Calculated properties

r2SCAN gives FePd6Bi in P4/mmm a net magnetization of 0.00 μB/atom.

r2SCAN gives hexagonal CaP (calcium monophosphide) in P-62m a net magnetization of 0.00 μB/atom.

r2SCAN predicts that the tetragonal IrLa<sub>2</sub>Mn<sub>3</sub>Si<sub>4</sub> (103) surface in P-4m2 has a surface energy σ of 1.26 J m-2.

r2SCAN predicts that the (201) surface of YTa3C4 in Cmmm has a vacuum work function of 3.15 eV.

r²SCAN+DMFT at 600 K, paramagnetic predicts that orthorhombic O<sub>7</sub>SrV<sub>3</sub> in Pmmn has a largest DMFT instantaneous on-site magnetic moment (z component) of 1.58 μ_B, a largest long-lived local moment along one axis in paramagnetic DMFT of 1.01 μ_B and a paramagnetic bandgap E<sub>g</sub> calculated with DMFT of 1.42 eV.

r2SCAN gives monoclinic CCsFO<sub>2</sub> in P2<sub>1</sub>/m a G-modulus of 4 GPa and a modulus of elasticity of 10 GPa.

HSEsol predicts that Ga2SiTe in I-42d has a formation energy per atom of -0.19 eV per atom.

r2SCAN gives TbFeAl4 in Cmcm (no spin) a density of 5.22 g/cm^3 and an electronic density of states at the Fermi level N(E<sub>F</sub>) of 0.573 per eV per atom.

r2SCAN gives the (0001) surface of TlScS2 in P63/mmc (remark: may be polar) a surface energy σ of 0.80 J m-2.

r2SCAN predicts that Cr23C6-type B<sub>6</sub>Fe<sub>23</sub> in Fm-3m has a G-modulus of 91 GPa and a modulus of elasticity of 236 GPa.

r2SCAN gives orthorhombic BaCaPb in Pnma a net magnetization of 0.00 μB/atom.

r2SCAN predicts that the tetragonal Al<sub>2</sub>Au<sub>7</sub>Li (100) surface in I4/mmm has a vacuum work function of 4.53 eV.

r2SCAN gives cubic antiperovskite AsBa<sub>3</sub>N a formation energy per atom of -0.94 eV per atom.

r2SCAN gives orthorhombic Co<sub>2</sub>GeP in Pmn2<sub>1</sub> a net magnetization of 0.00 μB/atom.

HSE06 predicts that rock-salt gallium nitride in Fm-3m has a calculated bandgap energy of 1.90 eV. When GaN (wurtzite, P63mc) is measured, the band gap is 3.44 eV (300 K).

derived from the RPA on the spins' coupling (on r²SCAN+U's orbitals) predicts that orthorhombic CrFO in Pmn2<sub>1</sub> has an E<sub>FM</sub> − E<sub>AFM</sub> for the lowest antiparallel configuration (RPA) of 10 meV per magnetic atom.

r2SCAN predicts that rhombohedral AlFe<sub>4</sub>Si<sub>3</sub> in R3 has a highest magnetic moment on any atom of 1.57 μ_B, a magnetization of 0.70 T, an unsigned degree of spin polarisation at E<sub>F</sub> of 69 % and an energy change from FM to the most stable non-FM ordering of 30 meV per magnetic atom.

HSE06 predicts that monoclinic Ba(BF<sub>4</sub>)<sub>2</sub> (barium tetrafluoroborate) in C2/m has a calculated E<sub>g</sub>^dir of 10.65 eV.

r2SCAN predicts that CaMgSi in P4/nmm has an incompressibility of 52 GPa.

r2SCAN predicts that tetragonal Hf<sub>2</sub>MoSi<sub>2</sub> in P4/mbm has a net magnetization of 0.00 μB/atom.

r²SCAN+U gives monoclinic Mn<sub>4</sub>O<sub>9</sub>P<sub>2</sub> in P2<sub>1</sub>/c an incompressibility of 105 GPa.

r2SCAN predicts that the rhombohedral Mg<sub>2</sub>Rh<sub>3</sub>Si (01-15) surface in R-3m has a surface energy σ of 1.76 J m-2.

r2SCAN gives tetragonal O<sub>4</sub>PbZr in I4<sub>1</sub>/a a formation energy per atom of -2.31 eV per atom.

r²SCAN+rVV10 gives monoclinic Ba<sub>2</sub>SSe<sub>3</sub>Si in P2<sub>1</sub> a density of 4.65 g/cm^3, an energy above the lowest-energy combination of other phases of 3 meV/atom and a cohesion energy of 4.70 eV per atom.

r²SCAN+D4 predicts that trigonal Bi<sub>3</sub>S<sub>2</sub>Se in P-3m1 has a mean atomic volume of 28.7 Å³/atom.

r²SCAN+rVV10 gives monoclinic BRb<sub>3</sub>S<sub>3</sub> in P2<sub>1</sub>/c a G-modulus of 9 GPa and a modulus of elasticity of 22 GPa.

HSE06 predicts that tetragonal AcO<sub>4</sub>V in I4<sub>1</sub>/a has a calculated bandgap energy of 4.88 eV.

r²SCAN+rVV10 predicts that tetragonal Al<sub>3</sub>Ti<sub>4</sub> in I4/mmm has a net magnetization of 0.00 μB/atom.

AFQMC on cohesion (against r²SCAN) predicts that orthorhombic Na<sub>2</sub>S<sub>2</sub>Zn in Ibam has a cohesive energy correction ΔE<sub>coh</sub> from AFQMC of 0.04 eV per atom.

HSE06 gives tetragonal BaMgO<sub>6</sub>SrW in P4/nmm a calculated E<sub>g</sub>^dir of 4.32 eV.

r2SCAN gives the (131) surface of Mn5Al in Cmmm a surface energy σ of 1.62 J m-2.

HSE06 gives ilmenite-type CuO<sub>3</sub>V in R-3 a calculated E<sub>g</sub>^dir of 1.48 eV.